crystal & symmetry & functional & remark & formation energy per atom [eV per atom] \\
\hline
B2 TiPd & Pm-3m & r²SCAN & doubtful: it includes the strain energy of another functional's geometry & -0.5 \\